Calculated properties

## 4H-silicon carbide, complex formed by a N dopant on a C site and F in an interstitial position, polytype 4H, defect charge 0, C position with 4-fold Si coordination at 1.89 Å
r2SCAN meta-GGA results
remark: such values missed their lab check
initial-state C 1s binding-energy shift from the perfect crystal (mean over 2 atoms 2.6 Å from the defect's centre, the lower in value of 2 sorts there): -0.30 eV
initial-state C 1s binding-energy shift from the perfect crystal (mean over 2 atoms 2.6 Å from the defect's centre, the higher in value of 2 sorts there): -0.10 eV
initial-state C 1s binding-energy shift from the perfect crystal (one atom 3.5 Å from the defect's centre): -0.11 eV
initial-state C 1s binding-energy shift from the perfect crystal (one atom 3.8 Å from the defect's centre): 0.10 eV